| Compound | Symmetry | System | Theory | Electron affinity (EA) [eV] |
|---|---|---|---|---|
| Al3 As3 In1 P1 (11-20) surface | P3m1 | 6.1 Å film | DFT-PBEsol | 4.51 |